Simulation summary

r2SCAN meta-GGA predicts that an O atom (bonded to 2 In and 2 Ga; 2.66 Å from the defect) at an O vacancy holding one H (charge +1; as H on metal; the missing O was bonded to 2 In and 2 Ga; nearest metals Ga at 1.8 Å, In at 2.1 Å, Ga at 2.3 Å, In at 2.5 Å and In at 3.6 Å) in InGaZnO4 (amorphous, quench rate = 270 K/ps) (remark: such values missed their lab check; a learned potential made the glass) has a ¹⁷O quadrupolar coupling constant C_Q of 4.19 MHz and a quadrupolar asymmetry of 0.55.